Simulation summary

At the r²SCAN+rVV10 level, a free-standing (110) film of 7 cation layers cut from monoclinic (P21/c) ZrO2 (bare) (remark: not checked against measurements) shows a mean bond length of O bound to 2 cations (at the face with the higher vacuum level) of 2.02 Å, a mean Bader charge of O bound to 2 cations (at the face with the higher vacuum level) of -1.26 e, a mean bond length of O bound to 3 cations (at the face with the higher vacuum level) of 2.18 Å and a mean Bader charge of O bound to 3 cations (at the face with the higher vacuum level) of -1.34 e. According to r²SCAN+rVV10//rev-vdW-DF2, the reaction Si2H6* + Br* → SiH3SiH2* + HBr* on Si-terminated ZrSi2(021) (axes c < a < b) (remark: not checked against measurements; a pose with a barely broken bond is lower) has a reaction energy (each species adsorbed separately) of 0.69 eV. According to rev-vdW-DF2, the band of the antisymmetric Ga-N stretch of NH bonded to three Ga (mixed with the skeletal bend at NH bonded to three Ga; one mode per cell) at the reacting site before the step H* + H* → H2(g) (at two bonded surface atoms (Ga-H and N-H)) on otherwise clean GaN(10-10) (1.3 nm² cell) (remark: less sure, as it couples to atoms that were held) has a harmonic wavenumber of 523 cm-1. At the transition-state theory on ωB97M-V//r²SCAN+rVV10 level, the reaction O-H* + RuCp2 → O-Ru(C5H5)* + CpH (RuCp2 = bis(cyclopentadienyl)ruthenium) at a full inhibitor layer of bis(dimethylamino)dimethylsilane (bound by SiMe2(NMe2)2 + H* → SiC4H12N* + C2H7N; 2.1 per nm²), less one molecule per cell, on amorphous SiO$_{2}$ with 4.1 OH per 100 Å² of surface (1.45 nm² cell, gas at 10 Pa) (remark: not checked against measurements; one patch of a glass that a learned potential made; the reference layer relaxed to a lower form; the slab has a lower form; with estimated vibrations) shows a log10 of the net rate per site in s⁻¹, ignoring competing reactions (150 °C) of -22.2, a log10 of the net rate per site in s⁻¹, ignoring competing reactions (250 °C) of -18.1 and a log10 of the net rate per site in s⁻¹, ignoring competing reactions (350 °C) of -15.3.